Simulation summary

The reaction O-H* + Sn(NMe2)4 → O-Sn(NMe2)3* + HNMe2 (first ligand exchange) on hydroxylated m-ZrO2(-111) (2.3 terminal OH, 2.3 bridging OH and 2.3 H2O per nm²) (1.33 nm² cell) was studied in HSE06-D3(BJ)//r²SCAN+rVV10 (remark: r2SCAN+rVV10 missed its lab check on barriers; a barrierless path may exist; a lower path may exist; the path ends above the lowest product, and the step's own rise may be far lower), where its energetic span of the reaction path, desorption included (largest rise from any state to a later one) equals 0.91 eV. Within r²SCAN+rVV10, the reaction O-H* + SiH2(NEt2)2 → O-SiH2(NEt2)* + HNEt2 (first ligand exchange) on hydroxylated wz-ZnO(10-10) surface bearing 3.0 terminal and 3.0 bridging OH plus 3.0 H2O per nm² (1.34 nm² cell) (remark: this method missed its lab check on barriers; a higher saddle may lie on the way; a lower path may exist; the path ends above the lowest product, and the step's own rise may be far lower) is found to have an energetic span of the reaction path, desorption included (largest rise from any state to a later one) of 1.04 eV.